Calculated properties

crystal & space group & case & theory & remark & result \\
\hline
As4 B3 Bi2 Ga3 & P3m1, #156 & uniaxial strain ε = +4.5% along [11-20] & PET-OMAD-S (machine-learned potential) & - & E(ε) − E(0) 13.21 meV per atom; uniaxial normal stress (compression negative) 4.524 GPa \\
O7 V2 Y2 & Fd-3m, #227 & (111) plane strained biaxially by +1.5% & SevenNet-0 (machine-learned potential) & - & E(ε) − E(0) 3.341 meV per atom; mean in-plane stress σ$_{∥}$ (positive = tensile) 2.927 GPa \\
Ca3 Ge1 O1 & Imma, #74 & +2% [100] uniaxial strain, lateral dimensions fixed & r2SCAN+D3(BJ)-ATM & - & E(ε) − E(0) 3.465 meV per atom; uniaxial normal stress (compression negative) 2.647 GPa \\
Ir1 Mn1 Zr1 & Imma, #74 & (001) plane strained biaxially by -0.75% & MACE-MPA-0 (machine-learned potential) & - & E(ε) − E(0) 1.530 meV per atom; mean in-plane stress σ$_{∥}$ (positive = tensile) -2.051 GPa \\
Co2 Ni1 Rh1 W2 & C2, #5 & (001) plane strained biaxially by -1.6% & r²SCAN & doubtful & E(ε) − E(0) 12.04 meV per atom \\
cubic CsPbCl$_{3}$ & - & (001) plane strained biaxially by -0.5% & CHGNet 0.3.0 (machine-learned potential) & - & E(ε) − E(0) 0.303 meV per atom; mean in-plane stress σ$_{∥}$ (positive = tensile) -0.262 GPa \\
Au1 W3 & Pm-3n, #223 & uniaxial strain ε = +0.8% along [111] & r2SCAN+SOC & - & E(ε) − E(0) 0.279 meV per atom; uniaxial normal stress (compression negative) 0.745 GPa \\
Ag1 Al1 S2 & P3m1, #156 & uniaxial strain ε = -1% along [11-20] & r²SCAN & - & E(ε) − E(0) 0.669 meV per atom; uniaxial normal stress (compression negative) -1.185 GPa \\